First-principles data

V₂MnCoAs₂ (space group R3m), biaxially strained by -3% in the (112̄0) plane by DFT-PBE (remark: without LO-TO splitting) -> maximum zone-center phonon frequency (no LO-TO splitting) 354 1/cm